Calculated properties

Q: What does ωB97X-D3(BJ) give for the post-reactive complex for BBr₃ + AlH₃ → BHBr₂ + AlH₂Br (ligand exchange, gas phase) (S = 0)?
A: The S_rel (298 K, 1 bar, separated reactants as zero) is -133.4 J/(mol K), the length of the additional B-Al bond between the two reactants is 2.44 Å, the Mayer bond order for the additional inter-reactant B-Al bond is 0.22, the length of the additional B-H bond between the two reactants is 1.27 Å, the Mayer bond order for the additional inter-reactant B-H bond is 0.60 and the length of the additional Br-Al bond between the two reactants is 2.35 Å.

Task: estimate the DD-PBE0 on HSE06 geometries result for Al on Si's site in Si2N2O in Cmc21 (charge 0, spin 1/2, about C1 symmetry).
Answer: net unpaired spin on all aluminum atoms combined 0.00 electrons, net unpaired spin on all nitrogen atoms combined 0.94 electrons, net unpaired spin on all oxygen atoms combined 0.06 electrons and net unpaired spin on all silicon atoms combined 0.00 electrons

Q: What does PBE0-D3(BJ) give for the gas-phase reaction Al(CH3)2Cp → Al(cyclo[CCHCHCHCH])(CH3) + CH4 (remark: not checked against measurements)?
A: The molar reaction enthalpy at 298 K is 207.8 kJ mol⁻¹ and the entropy of reaction at 298 K and 1 bar is 125 J/(mol K).

Q: What does r²SCAN give for Ru on Ti's site in amorphous TiB2 (mean over sites) (remark: not checked against measurements; a learned potential made the glass; some hops differ from the host atom's; sites were chosen for an easy hop of the host's atom)?
A: The dopant–vacancy pair binding energy, adjacent Ti vacancy, positive if attractive is 0.00 eV and the vacancy-hop activation energy relative to Ti self-diffusion (migration barrier difference minus binding energy) is -0.05 eV.

Task: estimate the r2SCAN+rVV10 result for a 3-atom Rh cluster on monolayer 1T-PtSe2 (lowest flat-lying form) (remark: the flat form isn't level).
Answer: closest Rh···Rh contact within the cluster 2.47 Å, distance to the nearest surface Se atom 2.29 Å, Q_Bader of the cluster 0.22 e, net spin magnetisation of the cluster by Hirshfeld partitioning 1.1 μB and adhesion energy relative to the free cluster frozen in its supported geometry (positive = bound) 5.80 eV

Q: What does HSE06 give for a vacancy–vacancy defect pair (V_Si–V_N) in beta-Si₃N₄ (charge 0, spin 1/2, on the N site with 3 Si at a mean 1.73 Å, about Cs symmetry, nucleus: Si with 4 N at 1.63 to 1.77 Å, 4.28 Å from the atom with the most spin, mean of 2 alike)?
A: The ∫(ρ↑ − ρ↓) dV over the atom's Voronoi cell is 0.002 electrons and the atomic d spin population ρd (PAW sphere) is 0.001 electrons.

Q: What does PBE0-D3(BJ) give for the gas-phase reaction TiBr4 + H2O → TiBr3(OH) + HBr (remark: not checked against measurements)?
A: The enthalpy change of the reaction at 298 K is 16.4 kJ mol⁻¹ and the entropy of reaction at 298 K and 1 bar is 33 J/(mol K).

Task: estimate the r2SCAN-D4//ωB97X-D3(BJ) result for the gas-phase dissociative ionization e⁻ + HfCp(OMe) → Hf(OMe) + Cp⁺ + 2 e⁻ (remark: not checked against measurements).
Answer: thermochemical reaction threshold ΔE(0 K) 12.49 eV

Q: What does BEEF-vdW on rev-vdW-DF2 geometries give for an ordered monolayer of the thiol C12H10S (R-SH → RS* + H*, R = biphenyl-4-yl, H* on a surface anion) on pristine α-Al₂O₃(0001) (molecular coverage 5.11 nm⁻², 2 per periodic cell) (remark: not checked against measurements)?
A: The ΔE_rxn per molecule (vs uncoated surface + gas, negative if favourable) is -1.23 eV.

Q: What does rev-vdW-DF2 give for a parallel bilayer of MoSe2 midway between AbA BcB and AbA CaC stacking (under a vertical pressure of 2 GPa, sites lettered from the bottom, anions in capitals) (remark: not checked against measurements; sensitive to the choice of valence shells)?
A: The relative stacking enthalpy (AbA BcB set to zero) is 30.85 meV per unit cell and the van der Waals gap (distance between facing atomic planes) is 3.058 Å.

Q: What does scalar-relativistic LDA give for an isolated pair of neutral Sb and Ta atoms (lowest electronic state found, spin-unrestricted) (remark: unlike r2SCAN's)?
A: The N↑ − N↓ at 1.1 Å separation is 0.00, the N↑ − N↓ at 2 Å separation is 0.00, the N↑ − N↓ at 2.2 Å separation is 0.00 and the N↑ − N↓ at 2.4 Å separation is 0.00.

Q: What does RPBE give for the Σ25 (534)[11-2] symmetric tilt grain boundary in CsCl-type RhAl (remark: not checked against measurements)?
A: The grain-boundary energy, γGB is 1.381 J m⁻².